DFT-r2SCAN predicts that a phosphorus dopant on an aluminum site in YAl3N4 (Cm, no. 8) (atomically ordered alloy, substitution at the 2a Wyckoff site, 4 neighbouring N atoms, average site–N distance 1.96 Å) has a minimum P–N interatomic distance in charge state +2 of 1.69 Å, a P dopant offset from the lattice site at q = +2 of 0.16 Å, a minimum P–N interatomic distance in charge state 0 of 1.72 Å, a P dopant offset from the lattice site at q = 0 of 0.36 Å, a minimum P–N interatomic distance in charge state -2 of 1.86 Å and a P dopant offset from the lattice site at q = -2 of 0.51 Å.